Simulation summary

Ca$_{3}$SiN$_{3}$ (R$\bar{3}$)
functional: PBEsol
volume: 15 Å³/atom

Lu$_{2}$NO (P4/mmm)
functional: r2SCAN
density of states within about 0.4 eV of the Fermi level: 0.212 states/eV per atom
energy relative to the R-3m order: 32.22 meV/atom

Y3ScO6 (R-3), +1.5% uniaxial strain along [0001]
functional: TPSSh
computed smallest direct gap: 5.592 eV

Sr$_{2}$NiO$_{3}$Br (P4/nmm)
functional: r2SCAN+rVV10
density of states within about 0.4 eV of the Fermi level: 0.260 states/eV per atom
spin polarisation near the Fermi level: 54.96 %
largest spin moment on one atom: 0.931 μB